Simulation summary

Crystal, Case, Theory, Remark, Work function of the uncoated surface [eV]
bare (111)-oriented aluminum surface, "ordered monolayer of the amine C12H27N (R-NH2 → RNH2*, R = dodecyl), Γ = 4.15 molecules nm⁻², 2/cell", rev-vdW-DF2, not checked against measurements, 4.23
bare (111)-oriented nickel surface, "ordered monolayer of the sulfonic acid C4H10O3S (R-SO3H → RSO3* + ½ H2, R = butyl), Γ = 3.21 molecules nm⁻², 1/cell", optB88-vdW on rev-vdW-DF2 geometries, not checked against measurements; noisy by about 0.05 eV, 5.39
bare RuAl(110), "ordered monolayer of the alcohol C10H5F17O (R-OH → RO* + ½ H2, R = 1H,1H,2H,2H-perfluorodecyl), 3.19 molecules per nm², 2 per cell", optB88-vdW on rev-vdW-DF2 geometries, not checked against measurements; r2SCAN+rVV10's magnetism here may be an artefact; noisy by about 0.05 eV, 4.92
bare (0001)-oriented cobalt surface, "ordered monolayer of the alcohol C18H38O (R-OH → RO* + ½ H2, R = octadecyl), Γ = 5.44 molecules nm⁻², 2/cell", optB88-vdW on rev-vdW-DF2 geometries, not checked against measurements; noisy by about 0.05 eV, 5.24
bare Cu(110), "ordered monolayer of the carboxylic acid C19H38O2 (R-COOH → RCOO* + ½ H2, R = octadecyl), 3.72 molecules per nm², 1 per cell", r2SCAN+rVV10 on rev-vdW-DF2 geometries, not checked against measurements, 4.55
bare (111)-oriented silver surface, "ordered monolayer of the amine C12H27N (R-NH2 → RNH2*, R = dodecyl), Γ = 5.56 molecules nm⁻², 2/cell", rev-vdW-DF2, not checked against measurements, 4.77
bare ZrN(100) surface, "ordered monolayer of the amine C12H27N (R-NH2 → RNH2*, R = dodecyl), Γ = 3.82 molecules nm⁻², 2/cell", optB88-vdW on rev-vdW-DF2 geometries, not checked against measurements; noisy by about 0.05 eV, 2.70
bare (111)-oriented iridium surface, "ordered monolayer of the alcohol C10H5F17O (R-OH → RO* + ½ H2, R = 1H,1H,2H,2H-perfluorodecyl), Γ = 2.24 molecules nm⁻², 1/cell", optB88-vdW on rev-vdW-DF2 geometries, not checked against measurements; noisy by about 0.05 eV, 5.77